r2SCAN gives Mo2Ni3Ir4 (#12) a formation energy of -0.17 eV/atom.
r2SCAN gives Y3Se2S (#164) a formation energy of -2.09 eV/atom.
r2SCAN gives Sc3HfAl8 (#156) a formation energy of -0.51 eV/atom.
r2SCAN gives Sr4CaMg (#123) a formation energy of 0.00 eV/atom.
r2SCAN predicts that Cu4Au2Al (#139) has a formation energy of -0.10 eV/atom.
r2SCAN predicts that monoclinic CdSiO3 has a formation energy of -2.37 eV/atom. Experimentally, it has a formation enthalpy of -1189 kJ/mol, or -2.465 eV/atom (monoclinic, 298 K).
r2SCAN predicts that RbNpWO6 (Imma) has a formation energy of -2.68 eV/atom.
r²SCAN+rVV10 gives CuAgGa2Po2Se2 (#5) a formation energy of -0.27 eV/atom.
r²SCAN+rVV10 gives Cs2Se3S2 (#12) a formation energy of -0.68 eV/atom.
r2SCAN gives Y4Ni2Ga5 (P2/m) a formation energy of -0.55 eV/atom.
r²SCAN+rVV10 gives Cs2BaCu2Cl6 (#12) a formation energy of -1.85 eV/atom.
r2SCAN gives Sc2Rh12P7 (#174) a formation energy of -0.96 eV/atom.
r²SCAN+rVV10 gives AgPuBr6 (C2/m) a formation energy of -1.08 eV/atom.
r2SCAN predicts that La2Au6Ge3 (P-62m) has a formation energy of -0.58 eV/atom.
r²SCAN+rVV10 predicts that TaNi2Te2Se (#11) has a formation energy of -0.46 eV/atom.
r²SCAN+rVV10 predicts that C4H14Li2O12P4 (#15) has a formation energy of -1.29 eV/atom.